DFT results

r²SCAN+rVV10//rev-vdW-DF2 gives the reaction step from WBr5* and BH2* to WBr4* and BH2Br* on the W(110) facet (remark: the same calculation in rev-vdW-DF2 missed its lab check; only an estimate, as no saddle converged) an activation barrier from the separately adsorbed reactants of 0.31 eV.

r²SCAN on r²SCAN+rVV10 geometries gives a slab model of the orthorhombic Pca21 Hf0.5Zr0.5O2 (001) surface (free-standing, 6 cation layers) (polar axis c, Hf and Zr in alternate planes, with 2 × (O replaced by NH) on each face per 26 Å² cell, faces named by its polarization as cut) (remark: not checked against measurements; the film left that phase as it relaxed, and what it became depends on the search) an excess energy per surface area (mean of both faces, relative to the crystal and free NH3 and H2O at 0 K) of 2.800 J/m² and an energy relative to the bulk monoclinic (P21/c) phase and free NH3 and H2O at 0 K of 825.5 meV per cation.

DFT (PBEsol) predicts that GaN [P63mc] (wurtzite structure, in tension along [10-10], other stresses relaxed) has a true tensile stress (at 1% tensile strain) of 2.88 GPa, a true tensile stress (at 2.5% tensile strain) of 7.17 GPa, a true tensile stress (at 5% tensile strain) of 14.1 GPa, a true tensile stress (at 7.5% tensile strain) of 20.6 GPa, a true tensile stress (at 10% tensile strain) of 26.5 GPa and a true tensile stress (at 12.5% tensile strain) of 31.6 GPa.

rev-vdW-DF2//r²SCAN+rVV10 gives the etch step (*Si)2GeCl2 + Cl(g) → (*Si)GeCl3 + *Si• (Cl• breaking the Ge-Si back bond, from the Ge side; once the site has reacted with 1 Cl2) on Si0.5Ge0.5(100) (2×1) reconstruction with one Cl on each atom of the dimers (at a site where one Ge atom starts bonded to Cl at 2.14, Cl at 2.24, Si at 2.37, Si at 2.46 Å, 1.22 nm² cell) (remark: not checked against measurements; includes the strain of a crowded layer; one random arrangement of the alloy; the path was followed in a higher electronic state; without the halogen atom's spin-orbit coupling) a reaction energy (from the separated reactants to the product) of -1.92 eV.